Task: estimate the r²SCAN on HSE06 geometries result for In<sub>Ge</sub>–N<sub>Ge</sub> in diamond-cubic Ge (Fd-3m) (at the measured lattice, charge -1, spin 1/2, about C3v symmetry, nucleus: Ge with 4 Ge at 2.44 to 2.50 Å, 2.5 Å from the atom with the most spin, mean of 6 alike) (remark: the cell is far too small for this state; sensitive to the k-mesh; rough, as it's sensitive to the k-mesh; the isotropic part lacks core polarization).
Answer: isotropic hyperfine coupling A<sub>iso</sub> of the ⁷³Ge nucleus -14.5 MHz and ⁷³Ge anisotropic hf coupling A<sub>aniso</sub> (A∥ = A<sub>iso</sub> + 2A_aniso) -0.71 MHz